DFT results

1. Sc3Al2N5 in C2/m: PET-OMAD-S (machine-learned potential) (remark: without LO-TO splitting) highest-frequency Γ mode without LO–TO splitting 725 cm⁻¹
2. sodium tantalum niobium oxide Na2TaNbO6 in P4/mmm: LDA calculated direct band gap 2.050 eV
3. AlP in P63/mmc: optB88-vdW lowest optical phonon frequency at Γ (imaginary shown as negative) -119.0 cm⁻¹
4. BST50 in Cm, shear strain of +3% between the [100] and [010] directions: WC strain energy 1.708 meV per atom, tangential stress 1.724 GPa
5. strontium magnesium platinum oxide SrMgPt6O8 in Pm-3: GGA-PBE V/N 12 Å^3/atom
6. tantalum niobium oxide Ta3NbO10 in P4mm: MACE-MPA-0 (machine-learned potential) V/N 19 Å^3/atom
7. scandium indium aluminum nitride Sc2InAlN4 in Cmmm: r²SCAN0 calculated band gap 3.1 eV
8. gallium aluminum phosphide Ga2AlP3 in I-4m2, +1.5% biaxial strain parallel to (001): GGA-PBE calculated direct band gap 1.543 eV
9. Li2 O6 Se1 Zr1 in R3: r²SCAN electron band mass 0.81 m0
10. platinum ditelluride, sheet: SCAN ionisation energy 4.8 eV
11. Nb1 S1 Se1, sheet, uniaxial strain of +3% in the sheet plane, transverse to the shortest primitive vector: GGA-PBEsol DOS within ~0.2 eV of EF 0.907 states/eV per atom, strain energy 7.650 meV per atom, uniaxial membrane stress (negative in compression) 2.638 N/m
12. PbSnO2Te in I4mm, on the lattice of PbSnO2Se: PBE+D3(BJ) DOS within ~0.2 eV of EF 0.362 states/eV per atom
13. Cs6OCl4 in R-3c: GGA-PBE calculated direct band gap 2.330 eV
14. B7 C1 Cr1 V1 in Pm, +1.5% biaxial strain parallel to (001): MACE-MPA-0 (machine-learned potential) V/N 8 Å^3/atom
15. barium bismuth selenide Ba2Bi2Se5 in P-3m1: rev-vdW-DF2 ΔEf -1.1 eV atom⁻¹
16. S4 Se2 W3, sheet, strained +1.5% along both in-plane axes: GGA-PBEsol (remark: doubtful) E_vac − E_CBM 3.7 eV